Calculated properties

free-standing (011) slab of polar orthorhombic (Pca21) Hf0.5Zr0.5O2 with 8 cation layers, polar axis c, Hf and Zr in alternate planes, with 1 × (O replaced by N on the positive face and O replaced by F on the negative face) per 37 Å² cell by r²SCAN on r²SCAN+rVV10 geometries (remark: not checked against measurements; the bare film is only metastable) -> energy change from the bare film (per pair of charges put on the faces, taking up HF and NH3 and giving off H2O, negative if favorable) 0.059 eV
unsupported 8-cation-layer HfO2 (112) slab cleaved from the tetragonal P42/nmc phase, indexing cell 3.6 Å × 3.6 Å × 5.2 Å, HCl uptake of 1 per 36 Å² per side by r²SCAN on r²SCAN+rVV10 geometries (remark: not checked against measurements; the bare film is only metastable; it may have no barrier to the lower form; only metastable) -> mean HCl uptake energy per molecule, relative to the adsorbate-free film (negative if downhill) -2.866 eV